According to AM05, Ir-site As in Cu3Au-type VIr$_3$ (16.7% As substitution) has a DOS near E$_F$ (about ±0.4 eV) of 0.878 states/eV per atom, a spin polarization near E$_F$ of 27.35 %, a total spin moment m$_s$ of the cell of 1.136 Bohr magnetons and a maximum local spin moment of 0.545 Bohr magnetons.

At the HSE06 level, a (10-10) slab of CaZnGe (space group P-62m, #189) (thickness t = 6.0 Å) shows a DOS near E$_F$ (about ±0.2 eV) of 0.539 states/eV per atom.